Simulation summary

Q: What does DFT-PBEsol give for Ti substituting for Al in Co2FeAl in Fm-3m (1 in 8)?
A: The density of electronic states g(E) within roughly 0.4 eV on either side of the Fermi level is 0.553 states/eV per atom, the net spin magnetisation per cell is 40.06 μB and the maximum local spin moment is 2.757 μB.

Q: What does WC give for a neutral mercury-site vacancy (next to 2 S and 2 Te) in MgHg2STe2 in #8 (36-atom simulation cell)?
A: The computed largest gap near EF is 0.578 eV and the computed energy of the lowest unoccupied state relative to the highest occupied state is 0.578 eV.

Task: estimate the DFT (r2SCAN) result for La2GaAl2Si3 in #6 (remark: doubtful).
Answer: excess enthalpy over a mechanical mixture of Amm2 La2GaAl5 and Amm2 La2GaSi5 -22.73 meV atom⁻¹

Q: What does hybrid DFT (HSE06) give for the (110) Ti4WRu3 surface in #123 (t_film = 4.3 Å) (remark: doubtful: it includes the strain energy of another functional's geometry)?
A: The surface formation energy is 2.69 J m-2.

Task: estimate the DFT (r2SCAN) result for the (100) MoMn2B4 surface in #71 (t_film = 7.5 Å) (remark: doubtful: it includes the strain energy of another functional's geometry).
Answer: surface formation energy 2.89 J m-2

Q: What does DFT (r2SCAN) give for the (010) RuRh2Pt6 surface in #12 (t_film = 5.8 Å)?
A: The E_vac − EF is 5.46 eV.

Q: What does PBEsol+D3 give for the (010) BaMgSi surface in #62 (t_film = 9.5 Å)?
A: The computed Eg is 0.27 eV.

Task: estimate the r2SCAN+D3(BJ) result for a sheet of InGaS2Se in Cmc21 (3 layers).
Answer: E_vac − E_CBM 4.57 eV

Task: estimate the DFT-PBEsol result for CrMn2Co in #123 (remark: doubtful; without LO-TO splitting).
Answer: highest phonon wavenumber at q = 0 (without LO–TO splitting) 308 1/cm

Task: estimate the DFT-PBEsol result for the (100) Au2Ag2SnBi surface in #107 (t_film = 8.3 Å).
Answer: computed Eg 0.00 eV

Task: estimate the hybrid DFT (HSE06) result for gallium replacing indium (site 1 of 4) in In2AlAs3 in #1 (1/12 substitution).
Answer: computed largest gap near EF 1.089 eV and computed energy of the lowest unoccupied state relative to the highest occupied state 1.089 eV

Q: What does DFT (r2SCAN) give for rhenium replacing magnesium in alpha-Mg2C3 (1/16 substitution)?
A: The computed energy of the lowest unoccupied state relative to the highest occupied state is 0.121 eV.